DFT results

Compound  Case  Method  Remark  Result
H-terminated Si(100)-(2×1) (one H per dimer atom)  surface Si atom (bonded to 3 Si, and to B of the adsorbate; level with the adsorbate-free surface's top heavy atom) beside the adsorbed product of the step Si-H* + BCl3 → Si-BCl2* + HCl, coverage 0.85 per nm²  HSE06 ΔSCF on r²SCAN+rVV10 geometries  its lab check passed, but had no case like this; the product may have lower forms  Si 2p3/2 binding energy (referenced to the vacuum level of the adsorbate-free surface, calibrated to one measured line) 103.98 eV; ΔEB(Si 2p3/2) relative to the substrate line 0.07 eV
a-Al2O3 functionalized with OH at 7.2 groups/nm²  Si atom (bonded to 2 N and 2 C) of intact adsorbed SiMe2(NMe2)2, coverage 0.90 per nm²  PBEsol ΔSCF on r²SCAN+rVV10 geometries  its lab check passed, but had no case like this; one small patch, and a learned potential made the glass; the surface is metastable, as it has a lower form  Si 2p3/2 binding energy (referenced to the vacuum level of the adsorbate-free surface, calibrated to one measured line) 106.82 eV
bare (110)-oriented molybdenum surface  Si atom (in C5H15N2Si; bonded to 2 N and C, and to 2 Mo of the surface) of reacted SiMe2(NMe2)2 (split into C5H15N2Si (on Mo) and CH3 (on Mo)), coverage 0.89 per nm²  r²SCAN ΔSCF on r²SCAN+rVV10 geometries  its lab check passed, but had no case like this; other products may be lower  silicon 2p3/2 electron binding energy below the Fermi level after calibration against a single experimental peak 100.31 eV
bare (110)-oriented tungsten surface  Si atom (in SiH2; bonded to 2 H, and to 3 W of the surface) of the adsorbed product of the step SiH4 → SiH3* + H*, coverage 0.88 per nm²  r²SCAN ΔSCF on r²SCAN+rVV10 geometries  its lab check passed, but had no case like this; the product may have lower forms  silicon 2p3/2 electron binding energy below the Fermi level after calibration against a single experimental peak 99.67 eV